Computed values

## interface between ScZn and HfO<sub>2</sub>
r2SCAN with HSE06 band edges results
remark: a learned potential made the glass; doubtful
p-type barrier height: 4.50 eV

## interface between HfPd and ZrO<sub>2</sub>
r2SCAN with HSE06 band edges results
remark: a learned potential made the glass; doubtful
p-type barrier height: 4.13 eV

## interface between ZrN and HfO<sub>2</sub>
r2SCAN with HSE06 band edges results
remark: a learned potential made the glass; doubtful
p-type barrier height: 4.42 eV

## interface between HfRh and Al<sub>2</sub>O<sub>3</sub>
r2SCAN with HSE06 band edges results
remark: a learned potential made the glass; doubtful
p-type barrier height: 4.41 eV

## P63/mmc Ta3AlC2(0001) on Fm-3m PbS(111)
r2SCAN+rVV10 with HSE06 band edges results
remark: this method failed a lab check: a barrier's change between two metals on one substrate
p-type barrier height: 0.647 eV

## P<sub>0.5</sub>Y<sub>0.5</sub>O<sub>1.45</sub>N<sub>0.36</sub>/4H-SiC gate stack
r2SCAN with hybrid band edges results
remark: a learned potential made the glass
valence band discontinuity (hole barrier): 1.06 eV

## interface between PtSc and HfO<sub>2</sub>
r2SCAN with HSE06 band edges results
remark: a learned potential made the glass; doubtful
p-type barrier height: 4.36 eV

## V3Bi on amorphous ZrO2
r2SCAN with HSE06 band edges results
remark: a learned potential made the glass; doubtful
p-type barrier height: 3.78 eV